DFT results

La4Cu8As5P in C2, #5 by PET-OMat-S (machine-learned potential) → mean atomic volume 19.3 A^3/atom
HoCuPb in P63mc by PBEsol → mean atomic volume 22.0 A^3/atom
Ru2Pd2SbAs in P-4m2, #115 by HSE06 → mean atomic volume 16.9 A^3/atom
PbSnSTe in C2/m, #12 by PBEsol → mean atomic volume 28.0 A^3/atom
Sr2Ag2Ga in C2/c, #15 by r2SCAN → mean atomic volume 26.5 A^3/atom
Ca2Ti2SnO8 in C2/m, #12 by rigid-ion Morse (force field) → mean atomic volume 13.1 A^3/atom
CdSnAsP in I2_12_12_1, #24 by MS-PBEl → mean atomic volume 27.3 A^3/atom
MgPtPd4 in Cmmm by EAM (force field) → mean atomic volume 15.5 A^3/atom
IrCo4Al5 in Cmmm, #65 by PET-OMat-S (machine-learned potential) → mean atomic volume 12.1 A^3/atom
NiIn4Ag in P4/mmm, #123 by PBEsol → mean atomic volume 20.1 A^3/atom
Mg2Al2Se3Te2 in P-3m1, #164 by MACE-MPA-0+D3(BJ) (machine-learned potential) → mean atomic volume 25.8 A^3/atom
Y6NiSiGe in P-6, #174 by optB86b-vdW → mean atomic volume 24.2 A^3/atom
Ta2VC2 in R-3m, #166 by PBEsol → mean atomic volume 11.7 A^3/atom
LaIrIn2 in Cmcm, #63 by r2SCAN → mean atomic volume 23.4 A^3/atom
Ti4Ru3Ag in Fmmm, #69 by r2SCAN → mean atomic volume 15.1 A^3/atom
LaY2Li3 in P4/mmm, #123 by PET-OMat-S (machine-learned potential) → mean atomic volume 27.0 A^3/atom
Sr5SnS6 in C2/m, #12 by r2SCAN → mean atomic volume 27.3 A^3/atom
HfTiS2Se2 in Pm, #6 by r2SCAN+D3(BJ) → mean atomic volume 22.2 A^3/atom
CoPdSn2 in P-3m1, #164 by PET-OMat-S (machine-learned potential) → mean atomic volume 18.9 A^3/atom
Zr4FeAg in P4/mcc by EAM (force field) (remark: doubtful: it relaxed to a cell whose proportions differ from the given one's by over 8%) → mean atomic volume 19.8 A^3/atom
KCaBr3 in R-3, #148 by PBEsol → mean atomic volume 35.3 A^3/atom
ZrTi3Se8 in P2/m, #10 by rev-vdW-DF2 → mean atomic volume 22.3 A^3/atom
Rh3Al in Pmmn, #59 by PET-MAD-S 1.6 (machine-learned potential) → mean atomic volume 13.6 A^3/atom
Zn5Se3Te2 in R3m, #160 by r2SCAN → mean atomic volume 25.0 A^3/atom
Ba4ZnAg2Al in Pmm2, #25 by r2SCAN → mean atomic volume 36.4 A^3/atom
ScCuGa2 in Cmcm, #63 by PET-OMAD-S (machine-learned potential) → mean atomic volume 15.6 A^3/atom
ThCd2 in P6/mmm, #191 by r2SCAN → mean atomic volume 25.4 A^3/atom
half-Heusler GdPdBi by MACE-MPA-0 (machine-learned potential) → mean atomic volume 25.9 A^3/atom
Ir2Cu3 in R-3m, #166 by PBEsol → mean atomic volume 12.7 A^3/atom
CoNi5In2 in I4/mmm, #139 by SevenNet-0 (machine-learned potential) → mean atomic volume 13.1 A^3/atom
Li3Hg2In3Se3S5 in P1, #1 by PBEsol → mean atomic volume 24.3 A^3/atom
LiTbSe2 in R-3m, #166 by PET-OMat-S (machine-learned potential) → mean atomic volume 23.5 A^3/atom